MS1 gives Mg2Ge2P3Sb (C2) (remark: doubtful: it includes the strain energy of another functional's geometry) a formation energy of -0.3 eV per atom.